First-principles data

| crystal | space group | system | functional | result | experimental value |
|---|---|---|---|---|---|
| orthorhombic germanium monoselenide | - | temperature: 600, bands: hse06, carriers: electrons, doping: 19 | strained cells' stresses (r2SCAN+rVV10) | longitudinal modulus used as AMSET input 56 GPa | - |
| orthorhombic Cu$_2$SCl | Pmn2$_1$ | - | DFT-r2SCAN | formation energy with respect to competing phases 10 meV/atom; electronic DOS g(E$_F$) 0.66 per eV per atom | - |
| GeW2O6 | P42/mnm | temperature: 300 | DFT-HSE06 | κ$_L$ along c at 300 K (HSE06, phonon BTE) 23.76 W m-1 K-1 | - |
| Cs2TlAs7 | P212121 | (100) surface | r2SCAN+rVV10 | surface energy γ 0.23 J/m^2 | - |
| Sn5Te4Se | I4/m | (100) surface | r2SCAN+rVV10 | surface energy γ 0.38 J/m^2 | - |
| cubic ScHf$_3$C$_4$ | Pm$\bar{3}$m | - | isotropic Eliashberg theory in r2SCAN | isotropic Eliashberg T$_c$ (r2SCAN) 0.0 K | - |
| cubic TaNb$_3$C$_4$ | Pm$\bar{3}$m | - | PBEsol with the coupling to phonons | electronic heat capacity coefficient γ$_{el}$ 11.61 mJ/(mol K²) | - |
| orthorhombic Mg$_3$H$_4$O(010) | Cmcm | - | r2SCAN+rVV10 | E$_{vac}$ − E$_{VBM}$ 5.99 eV | - |
| tetragonal ordered MgSn$_{0.5}$Ge$_{0.5}$N$_2$ | I$\bar{4}$ | - | DFT-HSE06 | theoretical bandgap energy 2.96 eV | - |
| hexagonal titanium difluoride | P6$_3$/mmc | - | optB86b-vdW | crystal density 4.09 g/cm^3; formation energy with respect to competing phases 87 meV/atom | TiF2 (phase not stated): density = 3.79 g/cm³ (powder, 298 K) |
| Pt4SeS3 | P-42m | - | r2SCAN with the gap of HSE06, with independent particles | extinction coefficient k of the film at 193 nm 1.38; thin-film refractive index (n) at λ = 193 nm 2.24 | - |
| trigonal SnNb$_6$Se$_8$ | P$\bar{3}$ | - | DFT-r2SCAN | shear modulus G 53 GPa; Young modulus 133 GPa | - |